{"compound": "Ni2GeO4", "space_group": "Fd-3m", "system": "+1.5% biaxial strain in the (001) plane, other dimensions held", "expt.": "unstrained Ni2GeO4 (cubic, Fd-3m): ordered moment = 2.2 μB (for Ni, 4.2 K)", "method": "LDA", "largest spin moment on one atom [μB]": 1.530}
{"compound": "Hf₂NbO₈V", "space_group": "Cmm2", "method": "r²SCAN", "largest spin moment on one atom [μB]": 1.813}
{"compound": "Mn₂O₅Sb₂", "space_group": "P-3m1", "system": "at p = 4.5 GPa", "method": "PBE+D2", "largest spin moment on one atom [μB]": 4.085}
{"compound": "CoF₄Fe", "space_group": "Cmmm", "system": "-1.6% axial strain in the [010] direction", "method": "HSE", "largest spin moment on one atom [μB]": 3.731}